Simulation summary

ClK3S3 (Ama2) by DD-r²SCANH -> calculated band gap 4.17 eV
KCuO (Cmcm) by HSE06 -> calculated minimum direct band gap 2.47 eV
BaCFNaO3 (P-6m2) by r²SCAN (remark: without LO-TO splitting) -> ω_max(Γ) 1438 cm-1
Li4Rh6PtGe6 (lithium rhodium platinum germanide) (Im-3m) by r²SCAN -> magnetization M 0.00 μB per atom
Sn2As2Te5 (P-3m1) by r²SCAN+rVV10 -> formation energy per atom -0.10 eV atom⁻¹
LaCuAl3 (I4mm) by r²SCAN+rVV10 -> magnetization M 0.00 μB per atom
LuNb2AlC2 (P63/mmc) by r²SCAN -> formation energy per atom -0.61 eV atom⁻¹
Ra-Bi compound RaBi (Fm-3m) by the learned potential PET-MAD, at its own relaxed structure and not DFT's -> MLIP-relaxed volume 52.02 Å^3/atom, MLFF-predicted E_form after MLFF relaxation -0.656 eV atom⁻¹
AsPo3Th (P4/nmm) by r²SCAN+rVV10 -> average volume per atom 32.5 Å^3/atom
Sc2PbTe (P-6m2) by r²SCAN+rVV10 -> formation energy per atom -0.94 eV atom⁻¹
CNRbS (Pbcm) by r²SCAN+rVV10 -> magnetization M 0.00 μB per atom
RaCd2As2 (radium cadmium arsenide) (I4/mmm), start: HSE06 by GW (G₀W₀@HSE06) -> calculated band gap 0.78 eV